Computed values

Compound; Symmetry; System; Method; Remark; Result
ScV2Ga4; I4/mmm; (101) surface, 16.0 Å film; r2SCAN+D3(BJ)-ATM; doubtful: it includes the strain energy of another functional's geometry; surface energy γ 1.89 J m-2
NbNiSi; Pnma; (100) surface, 9.3 Å film; BEEF-vdW; doubtful: it includes the strain energy of another functional's geometry; surface energy γ 2.97 J m-2
FeGeOS; P212121; -; GGA-PBEsol; -; lowest Γ-point phonon frequency excluding acoustic modes (imaginary reported as negative) 65.76 cm⁻¹
SrTiN2; -; (100) slab, about 10 Å thick, with germanium in place of the outermost titanium; HISS+SOC; -; calculated Eg^dir 2.378 eV
(110) MgSc2Zn surface; P4/mmm; 4.7 Å thick film; HISS; -; work function φ 3.54 eV
Zr4CoPt; I422; -; r2SCAN+rVV10; -; calculated band gap Eg 0.00 eV
(001) Y5GeTe4 surface; I4/m; 12.0 Å thick film; HSE; -; work function φ 2.94 eV
Ca3Zn8In3; C2/m; Cd substitutional on In (8-fold site), 1 of 6 replaced; PET-MAD-S 1.6 (machine-learned potential); -; substitutional energy 0.17 eV